Simulation summary

Nb2CoCu (No. 139), under uniaxial strain of +1.5% in the [110] direction by r²SCAN -> unit-cell edge length a 3.850 angstrom, c 15.64 angstrom, volumetric mass density 8.831 g/cm^3, average nearest-neighbor distance 2.572 angstrom, minimum distance from Nb to its nearest neighbors 2.499 angstrom, longest Nb bond length in the first coordination shell 3.013 angstrom
C6Cl4S4 (No. 14), under uniaxial strain of +2.4% in the [001] direction by DD-r2SCANH -> calculated VBM–CBM gap 3.21 eV